Simulation summary

Within r2SCAN, MgCa2SrF8 in P2/m is found to have a ⟨q_Bader⟩(Sr) of 1.71 e, a ⟨q_Bader⟩(Ca) of 1.69 e, a ⟨q_Bader⟩(Mg) of 1.81 e and a ⟨q_Bader⟩(F) of -0.86 e.

Co10Sr12O27 in P1 was studied in r²SCAN+U, where its ⟨q_Bader⟩(Sr) equals 1.61 e, its ⟨q_Bader⟩(Co) equals 1.41 e and its ⟨q_Bader⟩(O) equals -1.24 e.